PET-OMat-S (machine-learned potential) gives GeC5 [#156] a V/N of 8 Å³ per atom.
MACE-MPA-0 (machine-learned potential) gives ZrSiCSn [#31] (remark: without LO-TO splitting) a highest Γ-point phonon frequency of 645 cm^-1.
PET-OMAD-S (machine-learned potential) gives Pb2GaSbO6 [#123] (-2% biaxial strain in the (100) plane) an E_strained − E_unstrained of 9.875 meV per atom and a mean in-plane normal stress in the tension-positive convention of -6.580 GPa.
MACE-MPA-0+D3(BJ) (machine-learned potential) gives HfTiO4 [#119] (+2.25% shear strain between [110] and [001]) (remark: doubtful: the cells may differ in a second way, such as a distortion that only some of them made, so their differences needn't come from the stated change) an E_strained − E_unstrained of 0.499 meV per atom and a τ_shear of 1.413 GPa.
PBE predicts that Nb3N2 [#166] (on the lattice of Hf3N2) has a mean density of states in a window of roughly ±0.2 eV centred on EF of 0.508 states/eV per atom.
WC predicts that SnGeO4 [#65] (+2% uniaxial strain along [001]) (remark: doubtful: it includes the strain energy of another functional's geometry) has an E_strained − E_unstrained of 7.441 meV per atom.
PBE+SOC predicts that RuMoN2 [#166] (at 8 GPa) has a mean density of states in a window of roughly ±0.2 eV centred on EF of 0.695 states/eV per atom and an average Fermi velocity of 4.508 10⁵ m/s.
PBEsol predicts that CdZnS2 [#12] (on the lattice of CuZnS2) has a calculated electronic band gap of 0.3 eV.
PBEsol predicts that ZrHfO4 [P2/c] has a V/N of 14 Å³ per atom.
r2SCAN gives BaSe [#225] (on the lattice of BaTe) a Voigt–Reuss–Hill shear modulus of 14.52 GPa, a Young's modulus (Voigt–Reuss–Hill average) of 33.18 GPa, a C11 of 30.69 GPa, a C12 of 7.89 GPa and a C44 of 17.06 GPa.
PBE predicts that Sr2HfZrO6 [#51] has an average electron effective mass of 0.60 m₀.
PBE gives Au2CuSn3 [Cmc21] (+2% biaxial strain in the (001) plane) a maximum first-shell Au–neighbour separation r_max of 3.084 Å and a lattice strain perpendicular to the (001) planes of -1.208 %.
r2SCAN predicts that Ta2W3VC6 [Cm] (-3% biaxial strain in the (010) plane, other dimensions held) has a mean density of states in a window of roughly ±0.4 eV centred on EF of 0.484 states/eV per atom, an E_strained − E_unstrained of 52.68 meV per atom and a mean in-plane normal stress in the tension-positive convention of -28.05 GPa.
PET-MAD-S 1.6 (machine-learned potential) gives NaAgBr2 [#156] a bulk modulus B of 31 GPa.
WC gives RuNiAl2 [#123] a bulk modulus B of 197 GPa.
SevenNet-l3i5+D3(BJ) (machine-learned potential) predicts that InAlO3 [R3m] (+1.6% uniaxial strain along [0001]) has a lowest Γ-point phonon frequency excluding acoustic modes (imaginary reported as negative) of 171.8 cm^-1.
PBEsol gives GaAlAsP [#6] (-4.5% uniaxial strain along [010], other dimensions held) an avg. NN distance rNN of 2.352 Å, a shortest As nearest-neighbour distance of 2.388 Å and a maximum first-shell As–neighbour separation r_max of 2.419 Å.
LDA predicts that NaCl-type NaI has a directional harmonic mean hole mass ⟨1/mh*⟩⁻¹ of 0.666 m₀.
PBEsol predicts that a two-dimensional (2D) nanosheet of CuSnO2 (+1.6% biaxial strain in its plane) has a lowest Γ-point phonon frequency excluding acoustic modes (imaginary reported as negative) of 149.6 cm^-1.
PBEsol gives WMoSi2C4 [P3m1] (P3m1 order with 10% unlike pairs) a V/N of 11 Å³ per atom.
r2SCAN predicts that ScTaCdAs [Pmmn] has a mean density of states in a window of roughly ±0.2 eV centred on EF of 0.559 states/eV per atom.
PBE+D3(BJ) predicts that Tl2Al2SSe3 [#156] has a unit-cell edge length a of 3.868 Å, a c-axis lattice parameter of 16.15 Å, a crystallographic density Dx of 5.806 g/cm³ and an avg. NN distance rNN of 2.555 Å.
HSEsol gives a two-dimensional (2D) nanosheet of Hf4VSnS12 a max. atomic spin moment ms of 1.028 μB.
WC predicts that TiO [#194] has a mean density of states in a window of roughly ±0.2 eV centred on EF of 0.183 states/eV per atom, an average Fermi velocity of 1.979 10⁵ m/s and a total energy with respect to the C2/m structure of 51.85 meV per atom.